Simulation summary

Crystal  Space group  Method  ΔHf [eV per atom]  measured
Mg2Ti3CuBi3  P63/mcm  r²SCAN+rVV10  -0.06  -
AgI2Y2  P-3m1, trigonal  DFT-PBE  -0.85  -
PbTeO3  P21/c  r²SCAN+rVV10  -1.22  -
6H-SiC  P63mc  r²SCAN+rVV10  -0.32  formation enthalpy -65.2 kJ/mol (6H, 298 K)
Cs2I4Se  I4/mmm, tetragonal  DFT (LDA)  -0.85  -
CoO6Sb2  P-31m, trigonal  r²SCAN+U  -1.55  -
MoO6RbSb  Ima2, orthorhombic  DFT-r2SCAN  -1.97  -
CsAu3  P-62m  DFT-r2SCAN  -0.26  -